Crystal & Symmetry & Case & Method & Remark & Vacuum work function [eV] \\
\hline
Ir₈Pt & I4/mmm, No. 139 & (1 0 1) surface plane, 3.5 Å film & HSE06 & - & 5.1 \\
Ir₂Rh & - & thin (001)-oriented layer, about 11 Å thick, with Au for the outermost Rh & rev-vdW-DF2 & - & 5.8 \\
RhNi₅Cu₆ & P2/m, No. 10 & (0 0 1) surface plane, 18.4 Å film & r²SCAN & doubtful & 4.9 \\
YZrCu2Ga2 & P-6m2 & (11-20) surface, 4.2 Å film & optB88-vdW & - & 3.9 \\
PtAu₃ & P6̄m2, No. 187 & (112̄0) surface plane, 7.0 Å film & HISS & - & 5.1 \\
Ti₃Ir₂Ge₃ & P6̄2m, No. 189 & (101̄0) surface plane, 12.2 Å film & r²SCAN & - & 4.6 \\
LaCu₂GaSn & P4/nmm, No. 129 & (1 0 0) surface plane, 6.6 Å film & r²SCAN & doubtful: the cells may differ in a second way, such as a distortion that only some of them made, so their differences needn't come from the stated change & 3.8 \\
Mg₄PtCu & I422, No. 97 & (1 0 0) surface plane, 12.8 Å film & v2-sregTM & - & 3.5 \\
Ni₄Al & I4/m, No. 87 & (0 0 1) surface plane, 5.3 Å film & LDA & - & 5.0 \\
CoPt₃ & Pmmm, No. 47 & (1 1 0) surface plane, 4.4 Å film & LDA & - & 5.8 \\
NiSi & - & thin (001)-oriented layer, about 8 Å thick & PBEsol & - & 4.4 \\
Ti3Mo2Zn & - & (101) film, about 9 Å thick ({310} on the underlying cubic axes), with Zr for the outermost Ti & HSE06 & - & 3.2 \\
V₅GaGe₂ & I4/mcm, No. 140 & (1 0 1) surface plane, 4.3 Å film & r²SCAN & - & 4.3 \\
Fe4Pt5 & I4/mmm & (110) surface, 11.4 Å film & PBEsol & - & 5.0 \\
Ca2MgNi2 & Immm & (100) surface, 6.2 Å film & r²SCAN & - & 3.3 \\
Ru₃RhAl₄ & P4/mmm, No. 123 & (1 1 0) surface plane, 6.3 Å film & SOGGA & - & 4.8 \\
RuNi & P3m1 & (11-20) surface, 5.2 Å film & HSEsol & doubtful & 4.4 \\
Mg₄Pt₅Cu & P4/mmm, No. 123 & (1 1 0) surface plane, 8.3 Å film & N12 & - & 4.0 \\
Ti₂Rh & Cmcm, No. 63 & (0 0 1) surface plane, 10.9 Å film & TASK & - & 4.0 \\
BaPtPdIn₂ & P4/nmm, No. 129 & (1 0 0) surface plane, 9.5 Å film & WC & doubtful: the cells may differ in a second way, such as a distortion that only some of them made, so their differences needn't come from the stated change & 3.1 \\
Ti₅Ru & P6₃/mmc, No. 194 & (101̄0) surface plane, 14.1 Å film & HSE06 & - & 3.8 \\
V₄AuCuC₂ & P6̄m2, No. 187 & (112̄0) surface plane, 5.8 Å film & HSE06 & - & 4.0 \\
Zr₂WVC₄ & R3m, No. 160 & (112̄0) surface plane, 6.3 Å film & N12 & - & 3.3 \\
Ca₂PdAu & P2₁/m, No. 11 & (0 1 0) surface plane, 8.9 Å film & PBEsol & - & 3.1 \\
MgZr₃Co₂ & P4/mmm, No. 123 & (1 1 0) surface plane, 8.6 Å film & PBEsol & - & 3.7 \\
Ti₆C₅O & C2/m, No. 12 & (0 1 0) surface plane, 4.5 Å film & r²SCAN & - & 4.0 \\
Pd₆Zn₂B & - & thin (111)-oriented layer, about 9 Å thick (on the ordered crystal's own axes) & HSE06 & - & 4.6 \\
RhNi₂Al₃ & P4/mmm, No. 123 & (1 0 1) surface plane, 13.8 Å film & HSE06 & - & 4.3 \\
YNbAsO & P4/nmm, No. 129 & (1 0 0) surface plane, 5.9 Å film & PBEsol & - & 3.6 \\
Nb₂In₅ & P4/mbm, No. 127 & (1 0 0) surface plane, 10.0 Å film & r2SCAN+D3(BJ) & - & 4.2 \\
CaMgZn2Al & I-4m2 & (100) surface, 10.5 Å film & LDA & - & 3.8 \\
YMnC₂ & P6₃/mmc, No. 194 & (112̄0) surface plane, 5.0 Å film & HISS & doubtful: the cells may differ in a second way, such as a distortion that only some of them made, so their differences needn't come from the stated change & 2.3 \\